formula & symmetry & case & functional & remark & result \\
\hline
Ga15BiSb16 & I-43m & - & r2SCAN+rVV10 & - & formation energy -0.15 eV per atom \\
SrIn2Pb4 & P-1 & interstitial H & r2SCAN & - & E_bind (single H interstitial) -0.48 eV; ΔV_rel(H_i) 15.7 Å³; change in total magnetization of the cell upon insertion of one H atom 0.00 μ_B \\
K8SiTe3F6 & Pm-3m, #221 & - & HSE06 & - & theoretical band gap Eg 3.19 eV \\
tetragonal calcium titanium oxide perovskite & - & (100) surface & r2SCAN & - & valence band maximum below the vacuum level 6.55 eV \\
bismuth scandium oxide (BiScO4) & I4_1md, #109 & - & HSE06 & - & theoretical band gap Eg 1.36 eV \\
lead scandium niobium oxide (Pb4ScNb3O13) & R3m, #160 & - & r2SCAN & - & formation energy -2.46 eV per atom \\
CsMo30Sb12P24 & Pm, #6 & - & r2SCAN+rVV10 & - & cell volume per atom 19.1 A^3/atom \\
TbFeAl2 intermetallic & Cmcm, #63 & - & r2SCAN & - & theoretical density 6.03 g/cm3; ΔE vs. competing phases 113 meV per atom; electronic DOS g(EF) 0.56 per eV per atom \\
sodium chromium arsenide (NaCrAs) & P4/nmm, #129 & - & r2SCAN+rVV10 & - & maximum local magnetic moment 3.08 μ_B; magnetisation μ0M 0.00 T; Fermi-level spin polarization magnitude 0.00 %; energy change from FM to the most stable non-FM ordering -148 meV per magnetic atom \\
TiV2O4(OH)2 & Pnma & - & r2SCAN+U & - & maximum local magnetic moment 1.48 μ_B; magnetisation μ0M 0.00 T; energy change from FM to the most stable non-FM ordering -9 meV per magnetic atom \\
lithium vanadium oxide (LiVO2) & C2/m, #12 & - & r2SCAN+U & - & cell volume per atom 8.9 A^3/atom \\
yttrium zirconium oxide (Y2Zr5O13) & P1, #1 & - & r2SCAN & - & cell volume per atom 12.0 A^3/atom \\
Cs2Au intermetallic & P6_3/mmc, #194 & (10-15) surface & r2SCAN+rVV10 & - & vacuum work function 1.98 eV \\
cobalt aluminum silicide (Co4Al5Si) & C2/m, #12 & - & r2SCAN & - & average formation energy E_f for a vacancy set 1.42 eV \\
Hf4MnOs2Ir intermetallic & P4/mmm, #123 & oxygen interstitial (O_i) & r2SCAN & - & E_bind (single O interstitial) 3.08 eV; ΔV_rel(O_i) 5.8 Å³; change in total magnetization of the cell upon insertion of one O atom 0.00 μ_B \\
Zr2Ta4Al7 & R-3m & (0001) surface, sites: 1 & RPA, on RPBE's structures & - & H adsorption energy (RPA) -0.39 eV \\
Ru4ZnAl2Sn intermetallic & P4/mmm, #123 & (112) surface & r2SCAN+rVV10 & - & vacuum work function 4.79 eV \\
NaSiSe2 & P-1, #2 & - & r2SCAN+rVV10 & - & shear modulus μ 14 GPa; Young's modulus 34 GPa \\
Zr3Os2Cd2 & I4/mmm & - & r2SCAN & - & formation energy -0.39 eV per atom \\
YAgBr4 & Cmmm & (311) surface & r2SCAN & perhaps lowered by a distortion & E_surf 0.18 J m-2 \\
Rh5CuIn4Ga2 intermetallic & Pmmn, #59 & - & HSE06 & - & theoretical band gap Eg 0.00 eV \\
CsGe6Nb24Te24 & P2/m, #10 & - & r2SCAN+rVV10 & - & theoretical density 6.56 g/cm3; ΔE vs. competing phases -1 meV per atom; cohesive energy per atom 5.13 eV per atom; electronic DOS g(EF) 0.12 per eV per atom \\
SbTe5 & C2221 & - & r2SCAN+D4 & - & cell volume per atom 35.8 A^3/atom \\
DyOBr & P4/nmm, #129 & face: (0 0 1) & r2SCAN & - & fraction of the Wulff shape covered by the predominant {hkl} family 92 %; ECS flatness 22.90; particle elongation (Gibbs–Wulff construction) 1; equilibrium morphology sphericity 0.28; area fraction of {001} facets in the Wulff shape 92 % \\
Ta3Si2 & I-42m & (321) surface & r2SCAN & - & E_surf 2.19 J m-2 \\
VSbO5 & P21/m & - & r2SCAN+rVV10 & - & formation energy -1.89 eV per atom \\
sodium nickel oxide (Na3Ni2O6) & C2/m, #12 & - & r2SCAN & the magnetic order is undecided & magnetization M 0.09 μB per atom \\
smithsonite (zinc(II) carbonate) & R-3c, #167 & - & G0W0@r2SCAN & - & theoretical Eg (G0W0) 6.97 eV \\
Lu3As5O12 & R3 & - & r2SCAN & - & theoretical density 6.38 g/cm3; ΔE vs. competing phases 24 meV per atom; cohesive energy per atom 5.37 eV per atom \\
Na2Si25C24H15I & P1, #1 & - & r2SCAN & - & magnetization M 0.00 μB per atom \\
lithium protactinium chloride (Li2PaCl6) & P-31c, #163 & - & r2SCAN+rVV10 & the magnetic order is undecided & magnetization M 0.11 μB per atom \\
chromium ruthenium aluminum germanide (CrRu11AlGe11) & P3, #143 & (0001) surface & r2SCAN & - & E_surf 1.77 J m-2 \\